First-principles data

Task: estimate the DD-r2SCAN result for a vacancy of O next to a vacancy of O in α-quartz GeO2 (P3121) (in its lowest form at each charge) (remark: the supercell may bias an open shell's anisotropy; not checked against measurements).
Answer: algebraically smallest eigenvalue of Pij, the elastic dipole tensor, in the -1 charge state with EF at the valence-band edge (positive if the crystal expands) -4.2 eV, second-largest principal value of the elastic dipole tensor Pij at q = -1 with the Fermi level at the valence band edge (positive sign for expansion) -1.9 eV and highest elastic dipole principal value for the defect with charge -1, Fermi level at the top of the valence band (expansion positive) -1.2 eV

Task: estimate the rev-vdW-DF2//r2SCAN+rVV10 result for HCOOH adsorbed on amorphous SiO2 with 2.1 OSiMe3 and 2.1 OH per nm² (coverage 0.69 per nm², reacted: C2H5O2 (with CH3 from the surface, on Si)) (remark: not checked against measurements; one small patch, and a learned potential made the glass; the surface is metastable, as it has a lower form; other products may be lower).
Answer: reactive adsorption energy relative to the gas-phase molecule (negative = exothermic) -1.14 eV